Simulation summary

| formula | space group | case | method | remark | result |
|---|---|---|---|---|---|
| NaSrFeF6 | P212121 | - | PBEsol | the magnetic order is undecided | maximum magnetic moment on an individual atom 3.88 Bohr magnetons; magnetization 0.22 T; energy gain of the FM state over the most stable alternative spin configuration 0.0 meV per magnetic atom |
| CuLa<sub>3</sub>SiSe<sub>7</sub> | P6<sub>3</sub>, no. 173 | (10-11) slab | r²SCAN | - | surface energy σ 0.63 J m⁻² |
| ZnRh<sub>2</sub>Ge | Fm-3m, no. 225 | - | r²SCAN | - | shear modulus of elasticity 67 GPa; modulus of elasticity 181 GPa |
| VSi<sub>23</sub>O<sub>48</sub> | C2, no. 5 | - | HSE06 | - | calculated bandgap 3.01 eV |
| Pd<sub>2</sub>CaPH | Cmcm, no. 63 | - | r2SCAN+rVV10 | - | calculated bandgap 0.00 eV |
| InTlHo | Cmmm, no. 65 | - | r²SCAN | - | V/N 25.7 Å^3/atom |
| Os<sub>4</sub>Na<sub>3</sub>O<sub>12</sub> | Im-3, no. 204 | - | r²SCAN | - | E<sub>f</sub> -1.35 eV per atom |
| ZnNiSc | Cmcm, no. 63 | - | r²SCAN | - | net spin moment 0.00 μ_B/atom |
| ZnCa<sub>2</sub>Si<sub>2</sub>O<sub>7</sub> | P-42<sub>1</sub>m, no. 113 | - | r²SCAN | - | clamped-ion dielectric permittivity ε(∞) 2.88; lowest optical phonon frequency ω<sub>opt</sub>(Γ) 54 cm⁻¹; maximum zone-center phonon frequency with LO-TO splitting 1091 cm⁻¹ |
| ferroelectric TaLiO<sub>3</sub> | - | ion: H, by: interstitial, directions: 3 | a learned potential (on structures that it relaxed and DFT didn't) | - | MLIP hydrogen interstitial migration energy for three-dimensional diffusion 0.996 eV |
| Mg7ZnV8O16 | P-1 | - | HSE06 | - | calculated bandgap 2.83 eV |
| K<sub>2</sub>GeTe<sub>3</sub> | C2/m, no. 12 | - | HSE06 | - | calculated minimum direct band gap 1.18 eV; calculated electronic band gap E<sub>g</sub> with SOC included 0.91 eV |